Computed values

a shorted MIM capacitor with a wurtzite Al0.67Sc0.33N(0001) dielectric and Mo(110) electrodes (8 cation planes thick, ordered alloy with zigzag chains of the rarer cation, bcc Mo strained to fit the film, single domain, with Ti in place of the metal of the electrode's first plane at its top interface) was studied in r²SCAN+rVV10 (remark: not checked against measurements; an interface reacted; an energy is sensitive to the k-mesh), where its energy asymmetry between the polar states, E(P_up) − E(P_down) equals 0.99 J/m^2.
a shorted metal-ferroelectric-metal structure of Pca2_1 Hf0.5Zr0.5O2(001) with W(110) as top and bottom electrodes (8 cation planes thick, ordered alloy, bcc W strained to fit the film, abrupt single-domain model, polarization counted from cubic fluorite, with Mo in place of all the outermost cations and 1 O added for each outermost cation at its top interface) was studied in PBEsol with a finer k-mesh on r²SCAN+rVV10 geometries (remark: not checked against measurements; an energy is sensitive to spin), where its energy asymmetry between the polar states, E(P_up) − E(P_down) equals -1.07 J/m^2.
Within spin-polarized r²SCAN+rVV10 on geometries relaxed without spin, a shorted capacitor of polar (Pca21) Hf0.5Zr0.5O2 (001) between Ti-ended TiN(111) electrodes (8 cation planes thick, ordered alloy, rock-salt TiN strained to fit the film, single domain, polarization counted from cubic fluorite, with Si in place of all the outermost cations at its top interface) (remark: not checked against measurements; an interface reacted) is found to have an energy asymmetry between the polar states, E(P_up) − E(P_down) of -0.02 J/m^2.